At the r2SCAN level, the 193Ir Mössbauer spectrum of BaRhIrB2 in I-4m2 shows an isomer shift against Ir metal (Ir) of 0.49 mm/s. According to r2SCAN, recoil-free γ-ray resonance absorption by iridium-193 in MgRh$_{6}$Ir in Fm-3m, no. 225 has an isomer shift against Ir metal (Ir) of 0.90 mm/s and a quadrupole splitting (Ir) of 0.00 mm/s.